Calculated properties

Calculations on the reaction Al(C2H5)3Cl* → Al(C2H5)2Cl* + C2H5* on Al/Ni-terminated NiAl(110) with RPBE//rev-vdW-DF2 (remark: this method puts whole depositions too far uphill) yield a surface reaction energy ΔE, each adsorbate in its own cell of -0.43 eV.
With ωB97M-V//r2SCAN+rVV10, we obtain for the reaction O-H* + Ru(EtCp)(dmpd) → O-Ru(dmpd)* + EtCpH (Ru(EtCp)(dmpd) = (2,4-dimethylpentadienyl)(ethylcyclopentadienyl)ruthenium) on amorphous SiO2 with 4.1 OH per nm² (1.45 nm² cell) (remark: not checked against measurements; one patch of a glass that a learned potential made; the slab has a lower form) an energy change of reaction from isolated reactants to adsorbed products of -0.09 eV, a reaction energy from the separated reactants to the separated products of 1.26 eV and an energy cost of desorbing the volatile by-product of 1.34 eV.